Simulation summary

According to mTASK, CuGa4AlTe8 (P-42m) (remark: doubtful) has a hole eff. mass (directional harmonic avg.) of 0.849 m₀.

At the PBEsol level, Cd3PbSTe3 (P3m1) shows a hole eff. mass (directional harmonic avg.) of 0.344 m₀.

At the v2-sregTM level, AlAuHf (F4̄3m) shows a hole eff. mass (directional harmonic avg.) of 1.001 m₀.

According to rVV10+U, Cd₂MgTe₄Zn (R3m) has a hole eff. mass (directional harmonic avg.) of 0.183 m₀.

According to r2SCAN, Au₂BGaS₄ (I4̄) has a hole eff. mass (directional harmonic avg.) of 0.754 m₀.

According to BEEF-vdW, Cd₆SSe₇Zn₂ (P3m1) has a hole eff. mass (directional harmonic avg.) of 0.235 m₀.

At the r2SCAN level, CrP2 (P63/mmc) shows a hole eff. mass (directional harmonic avg.) of 0.659 m₀.

According to PBEsol, Ag₂BeBr₄ (I4̄2m) has a hole eff. mass (directional harmonic avg.) of 0.844 m₀, a GH of 4.89 GPa, an isotropic Young's modulus in the Voigt–Reuss–Hill (VRH) scheme of 13.42 GPa, a single-crystal elastic constant C11 of 20.83 GPa and a single-crystal elastic constant C12 of 12.73 GPa.

According to r2SCAN, Ba₄Bi₃O₁₀Sb (P1) has a hole eff. mass (directional harmonic avg.) of 1.769 m₀, a largest normal-mode wavenumber at the simulation cell's Brillouin-zone center of 644.6 1/cm and an excess enthalpy over a mechanical mixture of P21/c Ba₂Bi₂O₅ and P21/c Ba₂Sb₂O₅ of -6.649 meV/atom.

At the PBEsol level, Ba2Sc2Ag2S4TeSe (Amm2) (remark: doubtful) shows a hole eff. mass (directional harmonic avg.) of 0.602 m₀.

According to PBEsol+D3(BJ), C₂MgO₆Sr (R3̄) (remark: doubtful) has a hole eff. mass (directional harmonic avg.) of 3.736 m₀.

At the PBEsol level, InO₆RuSr₂ (Fm3̄m) (remark: not the ground state; doubtful: the gap is so narrow that the bands may be inverted) shows a hole eff. mass (directional harmonic avg.) of 1.700 m₀.

At the r2SCAN level, CuK₄O₂RbSe (P4/mmm) (remark: doubtful) shows a hole eff. mass (directional harmonic avg.) of 3.518 m₀.

At the r²SCAN+SOC level, Br₈Cd₂GeSn (P1̄) (remark: doubtful) shows a hole eff. mass (directional harmonic avg.) of 1.045 m₀.

At the mTASK level, AlAsB₂P₂ (Imm2) shows a hole eff. mass (directional harmonic avg.) of 0.279 m₀.

At the r2SCAN level, BiO₄Y (C2/c) (remark: doubtful: two programs disagree under PBEsol) shows a hole eff. mass (directional harmonic avg.) of 3.307 m₀.

According to r2SCAN, rock-salt BrNa (Fm3̄m) has a hole eff. mass (directional harmonic avg.) of 1.041 m₀.

At the WC level, B₂NP (P3m1) (remark: doubtful: the gap is so narrow that the bands may be inverted) shows a hole eff. mass (directional harmonic avg.) of 0.320 m₀.

According to r2SCAN, Cu₈F₆S (R3̄) (remark: doubtful: the gap is so narrow that the bands may be inverted) has a hole eff. mass (directional harmonic avg.) of 1.843 m₀.

According to optB88-vdW, BInN₂ (P4̄m2) has a hole eff. mass (directional harmonic avg.) of 0.291 m₀.

At the MS2 level, AsHNa₂ (I4mm) shows a hole eff. mass (directional harmonic avg.) of 0.475 m₀.

According to r²SCAN+rVV10, I₆Pb₂V (C2/m) has a hole eff. mass (directional harmonic avg.) of 1.199 m₀ and a maximum local spin moment of 2.810 Bohr magnetons.

At the HLE17 level, GaIO₆Sn (P312) shows a hole eff. mass (directional harmonic avg.) of 0.602 m₀.

At the LAK level, ScSbO4 (Cmmm) shows a hole eff. mass (directional harmonic avg.) of 1.729 m₀.

At the PBEsol level, Hg₃S₇SeZn₅ (P3m1) shows a hole eff. mass (directional harmonic avg.) of 0.230 m₀, a GH of 24.16 GPa, an isotropic Young's modulus in the Voigt–Reuss–Hill (VRH) scheme of 64.77 GPa, a single-crystal elastic constant C11 of 96.24 GPa and a single-crystal elastic constant C12 of 51.06 GPa.

According to PBEsol, Au₃NbTe₄ (P4̄3m) has a hole eff. mass (directional harmonic avg.) of 0.277 m₀, a GH of 17.69 GPa, an isotropic Young's modulus in the Voigt–Reuss–Hill (VRH) scheme of 44.64 GPa, a single-crystal elastic constant C11 of 59.07 GPa and a single-crystal elastic constant C12 of 17.25 GPa.

According to TASK, CuPSSi (R3m) has a hole eff. mass (directional harmonic avg.) of 0.577 m₀.

According to rev-vdW-DF2, Cs₂Se₄TaTl (I4̄2m) (remark: doubtful) has a hole eff. mass (directional harmonic avg.) of 1.189 m₀.

At the TASK level, SSe₃Sn₂ (C2) shows a hole eff. mass (directional harmonic avg.) of 0.710 m₀.

According to vdW-DF-cx, K2Na2SSe (P4mm) (remark: doubtful) has a hole eff. mass (directional harmonic avg.) of 1.447 m₀.

At the PBEsol level, IrPbV (F4̄3m) (remark: doubtful) shows a hole eff. mass (directional harmonic avg.) of 0.946 m₀.

At the MS0 level, GeIKO₆ (P312) (remark: doubtful) shows a hole eff. mass (directional harmonic avg.) of 4.957 m₀.